Calculated properties

According to r²SCAN, Ta at the coincidence interface of Rh(111) with N-terminated TiN(111) (most stable site, one solute atom per 1.00 nm², matched at 16:13 surface cells, rotated by 13.9°, TiN strained by -0.4% and -0.4%) (remark: an idealized interface, with no sites tried inside the TiN) has a shortest Ta-N distance from the solute of 2.09 Å, a shortest Ta-Rh distance from the solute of 2.62 Å, a Ta solute charge from Bader analysis of 1.94 e, a local magnetic moment of the Ta solute from Hirshfeld analysis of 0.00 Bohr magnetons and a Voronoi volume of the Ta solute of 12.3 Å^3.
At the r2SCAN-D4//ωB97X-D3(BJ) level, the metathesis reaction IrF6 + GeH4 → IrHF5 + GeH3F in the gas phase (remark: not checked against measurements; strong spin-orbit coupling is left out) shows a ΔH of reaction at 298 K of -46.7 kJ mol⁻¹.
According to HSE06 on r2SCAN geometries, a Zn atom (bonded to 5 O; to 4 O without the defect; 2.30 Å from the defect) at interstitial H (charge -1; as a hydroxyl; nearest metals Zn at 2.3 Å, Zn at 2.4 Å, Ga at 2.7 Å, Zn at 2.9 Å and Ga at 3.0 Å) in amorphous oxide with a metal composition of In:Ga:Zn = 2:1:3 (remark: such values missed their lab check; a learned potential made the glass; it may ionize in a larger cell; metals trap two of the electrons, and in HSE06 such forms are almost never as stable as charge +1) has a ⁶⁷Zn quadrupole coupling constant (C_Q) of -13.2 MHz.
At the binary-encounter-Bethe (BEB) theory on G0W0 levels//ωB97X-D3(BJ) level, gaseous ScH(NEtMe)2 (name: bis(ethylmethylamido)hydridoscandium) (remark: not checked against measurements) shows a total electron-impact ionization cross section Q_ion(70 eV) of 28.1 Å², a total electron-impact ionization cross section Q_ion(100 eV) of 27.2 Å², a total electron-impact ionization cross section Q_ion(200 eV) of 21.4 Å², a total electron-impact ionization cross section Q_ion(500 eV) of 12.5 Å² and a total electron-impact ionization cross section Q_ion(1000 eV) of 7.53 Å².
According to HSE06, interstitial O in amorphous InGaZnO4 (at a site where it rests at charge 0 as a peroxide ion, with O bonded to Ga at 2.05 Å, and O bonded to In at 2.15 Å, In at 2.21 Å, In at 2.65 Å, Fermi level at the conduction band minimum, against ½O2) (remark: a learned potential made the glass; not checked against measurements, and a related check on crystals missed; one site in one model; includes a lasting rearrangement of the glass) has a formation energy in charge state -2 of -0.51 eV.
At the r²SCAN level, a Ga atom (bonded to 4 O; 3.49 Å from the defect) at interstitial H (charge +1; as a hydroxyl; nearest metals Zn at 2.3 Å, Zn at 2.4 Å, Zn at 2.5 Å, Ga at 2.8 Å and Zn at 2.8 Å) in amorphous In-Ga-Zn oxide (In:Ga:Zn = 1:3:6) (remark: not checked against measurements; a learned potential made the glass; without the cell's charged background, about 0.2 eV higher per unit of positive charge; with the core hole its sign may differ) shows an initial-state Ga 1s core-level binding energy shift relative to the Ga average in the defect-free film of 0.11 eV and an initial-state gallium 1s core-electron binding energy minus that of the same atom without the defect of 0.03 eV.
According to RPBE//rev-vdW-DF2, SiH3Cl(a) → SiH3(a) + Cl(a) on Si-terminated NbSi2(10-12) predosed to a coverage of 5.2 I atoms/nm² (cell cross-section 1.53 nm^2) (remark: the saddle has no imaginary mode on a rigid slab; the surface itself rearranges; the layer rearranges into a higher form than its reference, and a lower one may exist; it binds differently on the clean surface) has a difference in gas-referenced transition-state energy between the covered and clean surfaces (covered − clean) of 0.87 eV.
According to r²SCAN, the V_N–He complex in tetragonal NTi2 (#136) (remark: not checked against measurements) has a log10 of the vacancy concentration per host atom required to trap 50% of the He at 100 °C of -5.6, a log10 of the vacancy concentration per host atom required to trap 50% of the He at 400 °C of -3.1 and a log10 of the vacancy concentration per host atom required to trap 50% of the He at 800 °C of -2.0.
According to r2SCAN on HSE06 geometries, an Ir-for-Hf substitution (Ir_{Hf}) in monoclinic HfO2 (charge -2, spin 1/2, about C1 symmetry, nucleus: O with 3 Hf at 2.04 to 2.13 Å, 3.03 Å from the atom with the most spin) (remark: this charge is never the stable one; the sign means little, as η is near 1) has a ¹⁷O quadrupole coupling constant of 0.71 MHz.
At the DD-PBE0 on HSE06 geometries level, a Ga vacancy adjacent to H in an interstitial position (V_{Ga}–H_{i}) in cubic GaP (charge -1, spin 1/2, about Cs symmetry, nucleus: P with 4 Ga at 2.36 to 2.38 Å, 3.8 Å from the atom with the most spin) shows a Voronoi spin population of the atom of 0.039 electrons.
At the dielectric-dependent r2SCAN hybrid on r2SCAN geometries level, Cr on Si's site at the Si core of the basal 90° Shockley partial in SiC (P63mc) (4H polytype, Burgers vector 1/3⟨1-100⟩, line along ⟨11-20⟩, glide plane (0001), core structure: glide set, with the double-period reconstruction, one defect per 12.3 Å of line) (remark: the same calculation in r2SCAN missed its lab check in Si) shows a defect–dislocation binding energy for q = 0, positive for attraction of 0.60 eV.
According to HSE06 ΔSCF on r2SCAN geometries, the O atom (of those within 4 Å) whose 1s level changes most at an O vacancy holding one H (charge -1; with two electrons trapped on metals) in amorphous In2O3 (remark: not checked against measurements; a learned potential made the glass; without the cell's charged background, about 0.2 eV higher per unit of positive charge; most sites may ionize in a larger cell; some sites aren't minima in HSE06; some sites include a lasting rearrangement of the glass; most sites are probably less stable than at charge +1) has an O 1s BE shift vs. the defect-free film's O mean (average of 9 sites) of -0.40 eV, an O 1s BE shift vs. the defect-free film's O mean (lowest of 9 sites) of -1.25 eV, an O 1s core-level binding energy shift relative to the O average in the defect-free film (maximum over 9 sites) of 0.43 eV, a mean O 1s binding energy of the 5 sites bound to 3 In minus that of all O atoms in the defect-free film of -0.60 eV and a mean O 1s binding energy of the 4 sites bound to 4 In minus that of all O atoms in the defect-free film of -0.15 eV.